First-principles data

With PET-OMAD-S (machine-learned potential), we obtain for ordered Ir3Te0.5S1.5 in R3, rhombohedral (remark: doubtful: the cell and its end members may not have kept one structure) an E_mix (ref. Ir3Te2 and Ir3S2, both R32) of 29.85 meV atom⁻¹.